DFT results

Task: estimate the r2SCAN result for a neutral Te vacancy (next to 3 Ge and 3 Sb) in a sheet of GeSb2Te4 (28-atom cell) (remark: doubtful).
Answer: electron affinity 5.0 eV

Q: What does LDA give for the (010) face of Cd2HgS2Se (Cm, No. 8) (t_film = 8.3 Å)?
A: The electron affinity is 4.7 eV.

Task: estimate the r2SCAN+D3(BJ) result for a 2D slab of MgO3Sn2 (Cmc21, No. 36) (layer count 2).
Answer: electron affinity 3.8 eV

Q: What does PBEsol give for the (110) face of AgCu3O2 (Cmce, No. 64) (t_film = 8.8 Å) (remark: doubtful: the cells may differ in a second way, such as a distortion that only some of them made, so their differences needn't come from the stated change)?
A: The electron affinity is 4.8 eV.

Task: estimate the r2SCAN result for the (110) face of 3C-aluminum nitride (t_film = 7.7 Å).
Answer: electron affinity 2.9 eV
In experiments on AlN (wurtzite, P63mc), the electron affinity is 1.9 eV (298 K).

Q: What does PBEsol give for the (010) face of o-hafnium dioxide (Pca21, No. 29) (t_film = 10.0 Å)?
A: The electron affinity is 3.6 eV.
Measurements on HfO2 (phase not stated) find an electron affinity of 2.5 eV.

Task: estimate the PBEsol result for the (11-20) surface of Zn2SSe (R3m) (7.8 Å film).
Answer: electron affinity 3.7 eV

Q: What does PBE0@PBE give for the (11-20) face of AlGaInP3 (P3m1, No. 156) (t_film = 4.0 Å)?
A: The electron affinity is 3.0 eV.